First-principles data

1. SrPdSb (space group Pnma): GGA-PBE ρ 6.91 g/cm^3, energy above the lowest-energy combination of other phases 12 meV atom⁻¹, atomisation energy per atom 3.56 eV/atom, N(EF) 0.57 per eV per atom